Computed values

m-zirconium oxide, native Zr interstitial, net charge 0 e
functional: r2SCAN
remark: such values missed their lab check, which had only other elements
initial-state Zr 3d binding-energy shift from the perfect crystal (mean over 2 atoms 3.3 Å from the defect's centre): 0.00 eV
initial-state Zr 3d binding-energy shift from the perfect crystal (one atom 4.5 Å from the defect's centre): 0.17 eV